Simulation summary

Crystal  Space group  Case  Method  Remark  Result
Al3Sc2In2N7  #139  +0.75% isotropic strain within the (001) plane  r²SCAN  -  mh* (harmonic average over directions) 0.582 m_e; E(ε) − E(0) 1.230 meV atom⁻¹; mean in-plane stress σ∥ (positive = tensile) 2.675 GPa
Hf2TiSiO8  Cmm2  -2% biaxial strain in the (001) plane  PBEsol  -  mh* (harmonic average over directions) 2.084 m_e; E(ε) − E(0) 11.89 meV atom⁻¹; mean in-plane stress σ∥ (positive = tensile) -8.836 GPa
TeSO4  #15  at p = 2 GPa  rev-vdW-DF2  -  mh* (harmonic average over directions) 2.797 m_e
C10H10O4S2  P-1  at 6 GPa  SCAN  -  mh* (harmonic average over directions) 1.093 m_e
CoGa2SSe3  #1  -  TASK  not the ground state; doubtful  mh* (harmonic average over directions) 1.690 m_e
Y2SeH4  R-3m  -  PBEsol+SOC  -  mh* (harmonic average over directions) 0.096 m_e
C10H8N2S2  #14  at p = 2 GPa  r2SCAN+D3(BJ)  doubtful  mh* (harmonic average over directions) 1.096 m_e
sodium octafluorotantalate  #15  +1% isotropic strain within the (100) plane  r²SCAN  doubtful  mh* (harmonic average over directions) 9.330 m_e
Mg2SnSiN4  #82  -  LDA  -  mh* (harmonic average over directions) 1.061 m_e
LaGaB2O6  R-3  -  PBEsol  doubtful  mh* (harmonic average over directions) 3.225 m_e
ordered BaSe0.8Te0.2  #87  -  r²SCAN  -  mh* (harmonic average over directions) 0.518 m_e; Hill shear modulus 21.64 GPa; modulus of elasticity (Hill average) 54.38 GPa; c11 77.26 GPa; c12 20.77 GPa
MgPb4SSe4  #87  +0.5% isotropic strain within the (001) plane  HSE06  -  mh* (harmonic average over directions) 0.216 m_e; E(ε) − E(0) 0.519 meV atom⁻¹; mean in-plane stress σ∥ (positive = tensile) 0.640 GPa
Na3TeF  #221  +0.5% isotropic strain within the (001) plane  WC  doubtful  mh* (harmonic average over directions) 0.787 m_e
SrB2S4  #148  (0001) plane strained biaxially by +3%, remaining dimensions unchanged  PBEsol  -  mh* (harmonic average over directions) 1.649 m_e; E(ε) − E(0) 11.06 meV atom⁻¹; mean in-plane stress σ∥ (positive = tensile) 2.841 GPa
ytterbium oxychloride  #166  -  MS1  4f levels left out  mh* (harmonic average over directions) 2.298 m_e
KLiNb2S6  #146  +3% isotropic strain within the (10-10) plane  r²SCAN  -  mh* (harmonic average over directions) 0.821 m_e; E(ε) − E(0) 6.750 meV atom⁻¹; mean in-plane stress σ∥ (positive = tensile) 1.386 GPa